Simulation summary

Within r²SCAN+rVV10, Cs₄Y₃NpTe₈ [R-3m, No. 166] is found to have a minimum yttrium–tellurium bond distance d_min of 3.11 Å, a minimum neptunium–tellurium bond distance d_min of 3.16 Å and a minimum cesium–tellurium bond distance d_min of 3.75 Å. Y₂Ir₃Si [P6₃/mmc, No. 194] was studied in DFT (r2SCAN), where its minimum iridium–silicon bond distance d_min equals 2.54 Å and its minimum yttrium–iridium bond distance d_min equals 2.93 Å. Within DFT (r2SCAN), MnV₄Se₈ [F-43m, No. 216] is found to have a minimum manganese–selenium bond distance d_min of 2.45 Å and a minimum vanadium–selenium bond distance d_min of 2.46 Å. Sc₄FeBi [C2/c, No. 15] was studied in DFT (r2SCAN), where its minimum scandium–iron bond distance d_min equals 2.65 Å and its minimum scandium–bismuth bond distance d_min equals 3.08 Å. Within DFT (r2SCAN), PrAu2In4 [Pnma] is found to have a minimum gold–indium bond distance d_min of 2.80 Å and a minimum praseodymium–indium bond distance d_min of 3.30 Å. Au2SnBi [R3m] was studied in r²SCAN+rVV10, where its minimum gold–tin bond distance d_min equals 2.80 Å and its minimum gold–bismuth bond distance d_min equals 2.95 Å. Within DFT (r2SCAN), YRhAu₂ [I-4m2, No. 119] is found to have a minimum rhodium–gold bond distance d_min of 2.95 Å, a minimum yttrium–gold bond distance d_min of 2.95 Å and a minimum yttrium–rhodium bond distance d_min of 2.95 Å. Within DFT (r2SCAN), Ca₂Ni₃GaSi₄ [P-4m2, No. 115] is found to have a minimum nickel–silicon bond distance d_min of 2.30 Å, a minimum gallium–silicon bond distance d_min of 2.45 Å and a minimum calcium–silicon bond distance d_min of 3.01 Å. Within DFT (r2SCAN), Na₃HoSc₂Se₆ [C2/m, No. 12] is found to have a minimum scandium–selenium bond distance d_min of 2.74 Å, a minimum holmium–selenium bond distance d_min of 2.83 Å and a minimum sodium–selenium bond distance d_min of 2.94 Å. ScCoPdIn [F-43m, No. 216] was studied in DFT (r2SCAN), where its minimum cobalt–indium bond distance d_min equals 2.78 Å, its minimum scandium–cobalt bond distance d_min equals 2.78 Å and its minimum scandium–palladium bond distance d_min equals 2.78 Å. Gd₂Al [Pnma, No. 62] was studied in DFT (r2SCAN), where its minimum gadolinium–aluminum bond distance d_min equals 3.06 Å. Within r²SCAN+rVV10, Sr₃Bi₂Te₂S₄ [R-3m, No. 166] is found to have a minimum strontium–sulfur bond distance d_min of 2.99 Å and a minimum bismuth–tellurium bond distance d_min of 3.03 Å.